Computed values

PET-OMat-S (machine-learned potential) run on B7PTa4 (#25), mid pair finished: defect–defect interaction energy (negative if attractive) = -0.399 eV